Simulation summary

formula  space group  system  method  remark  result
wurtzite Al$_{0.75}$Sc$_{0.25}$N carrying Zn on the cation sublattice at 8.33% site occupancy and O on the anion sublattice at 8.33% site occupancy  -  fully relaxed, single Al$_{32}$Sc$_{12}$Zn$_{4}$N$_{44}$O$_{4}$ SQS  LDA  the same calculation in r2SCAN+rVV10 missed its lab check  electromechanical coupling coefficient k_t² 20.8 %
SiMe3F adsorbed on Si(100)-(2×1), with one OH and one H on each dimer, and every OH on the same side of the row  -  molecular adsorption, coverage 0.85 nm⁻²  rev-vdW-DF2//r2SCAN+rVV10  not checked against measurements  adsorption energy, negative when adsorption is favourable -0.41 eV
(Sr, H) co-doped rutile TiO$_{2}$ (1 Ti-site Sr and 2 interstitial H in 16 f.u.)  -  lowest-energy arrangement identified, unstressed, P1, a ≤ b in the ideal rutile setting, single-domain constant-strain response at 0 K  LDA  the same calculation in r2SCAN+rVV10 missed its lab check; the rutile cell can't hold a distortion that may lower it; undoped rutile TiO2 comes out much too soft  effective k value along c over ±1 MV/cm 134; ΔP$_{c}$ at 1 MV/cm (E ∥ c, stiffer sense) 11.44 μC/cm²; stored energy density U for a 1 MV/cm field in the less polarizable sense of the c axis 5.60 J/cm³; electric polarisation induced by a 1 MV/cm field in the more polarisable sense of the c axis 12.19 μC/cm²; U$_{stored}$ (E = 1 MV/cm, E ∥ c, softer polarity) 6.09 J/cm³
α-cristobalite SiO$_{2}$(101) with 4.9 × 10¹⁴ F atoms per cm²  -  ligand transfer F* + NbCl5 → Cl* + NbFCl4, which hands Cl to a top Si atom (originally bonded to 3 O and 1 F), 1.63 nm² surface cell  rev-vdW-DF2//r2SCAN+rVV10  not checked against measurements  energy of adsorption before the reaction step (negative if bound) -0.34 eV; energy change of reaction, separated reactants to products after desorption 0.26 eV; energy change from the separated reactants to the products as adsorbed, desorption not included -0.06 eV; reaction energy of the product desorption step 0.33 eV
elementary step Al(CH$_{3}$)$_{3}$Cl* → Al(CH$_{3}$)$_{3}$* + Cl* on the Al-terminated (110) surface of γ-TiAl  -  -  RPBE//rev-vdW-DF2  this method puts whole depositions too far uphill  reaction energy for separately adsorbed reactants and products 0.05 eV
gaseous CF3CH2OH  -  name: 2,2,2-trifluoroethanol  ωB97M-V//ωB97X-D3(BJ)  not checked against measurements; the ion is at best metastable  AEA (anion consists of loosely bound fragments) -0.32 eV
titanium disilicide  Fddd  diffusion of interstitial boron, parallel to [001], the direction of lowest diffusivity, lattice parameters ordered a < b < c  PBEsol + harmonic transition-state theory on rescaled r2SCAN geometries and vibrations  not checked against measurements  common logarithm of the diffusion constant in m² s⁻¹ at 100 °C -32.6; common logarithm of the diffusion constant in m² s⁻¹ at 400 °C -20.7; common logarithm of the diffusion constant in m² s⁻¹ at 800 °C -15.2; apparent activation energy of the diffusion coefficient at 400 °C 1.97 eV; log10 of the diffusion pre-exponential factor D$_{0}$ (m²/s) at 400 °C -6.0
CH3Cl adsorbed on Ni/Si-terminated NiSi(111)  -  -  rev-vdW-DF2  this method missed its lab check on binding energies  harmonic Gibbs free energy of adsorption at 10 Pa and 200 °C 0.66 eV; harmonic Gibbs free energy of adsorption at 10 Pa and 300 °C 0.86 eV; harmonic Gibbs free energy of adsorption at 10 Pa and 400 °C 1.06 eV
capacitor at V = 0 (film: wurtzite AlN (0001), both electrodes: HfN (111) with Hf termination)  -  thickness: 8 cation planes, electrodes: HfN (B1) strained to the film, model: abrupt single-domain, plane numbering: along P  r2SCAN+rVV10  not checked against measurements  average cation charge from Bader analysis in cation layer 7 2.40 e; average cation charge from Bader analysis in cation layer 8 1.54 e
Li$_{2}$La$_{2}$Ge$_{3}$  Cmcm  geometry optimized at the r²SCAN level, axis convention a < c < b  r2SCAN with spin–orbit coupling  -  resistivity–mean free path product for transport along a, constant-λ approximation 63.0 ×10⁻¹⁶ Ω m²; ρ₀λ product along b (constant mean free path approximation) 180 ×10⁻¹⁶ Ω m²; product of bulk resistivity and electron mean free path for current along c, with constant mean free path 62.8 ×10⁻¹⁶ Ω m²; product of bulk resistivity and electron mean free path ρ$_{0λ}$ (constant λ, conductivity averaged over directions) 80.3 ×10⁻¹⁶ Ω m²
ditantalum nitride  P$\bar{3}$1m  Ru impurity, chemical potentials bounded by the elemental phases or spontaneous vacancy formation, competing compounds not considered  RPBE on r2SCAN geometries  the same calculation in r2SCAN missed its lab check  equilibrium activation energy Q for diffusion via Ta vacancies in the Ta-rich limit, measured from its lowest-energy site 4.93 eV; equilibrium activation energy Q for diffusion via Ta vacancies in the N-rich limit, measured from its lowest-energy site 3.75 eV
hydroxyl-covered monoclinic HfO$_{2}$($\bar{1}$11) with OH densities of 2.3 nm⁻² (terminal) and 2.3 nm⁻² (bridging)  -  C atom (bonded to H, C and N; one of 2 alike) of intact adsorbed 1,3-dimethylimidazol-2-ylidene, adsorption density 0.76 nm⁻²  PBEsol ΔSCF on r2SCAN+rVV10 geometries  its lab check passed, but had no case like this  C 1s BE (vs. E$_{vac}$ of the adsorbate-free surface, one-point calibration to experiment) 291.31 eV